When the (N_i + Sn_Hf) complex in monoclinic HfO2 (global-minimum configuration found for each charge state) is calculated with DD-r2SCAN (remark: not checked against measurements), the relaxation volume (charge -3, Fermi level at the valence band top) is 9.2 Å³, the relaxation volume (charge -3, Fermi level at the conduction band bottom) is 5.5 Å³, the slope of the formation energy with tensile biaxial strain in the (001) plane (charge -3, Fermi level at the valence band top) is 11 meV/% and the slope of the formation energy with tensile strain under uniaxial stress along [100] (charge -3, Fermi level at the valence band top) is -110 meV/%. We ran HSE06 on Cd on Ga's site next to Mg on Ga's site in wurtzite GaN (P63mc) (in its lowest form at each charge) (remark: not checked against measurements) and found that its relaxation volume (charge -1, Fermi level at the valence band top) is 11.8 Å³, its relaxation volume (charge -1, Fermi level at the conduction band bottom) is 5.7 Å³, its slope of the formation energy with tensile biaxial strain in the (001) plane (charge -1, Fermi level at the valence band top) is -265 meV/% and its slope of the formation energy with tensile strain under uniaxial stress along [100] (charge -1, Fermi level at the valence band top) is -90 meV/%.